First-principles data

According to r2SCAN+rVV10, La2SbSe [R-3m] has a V/N of 31.4 A^3/atom.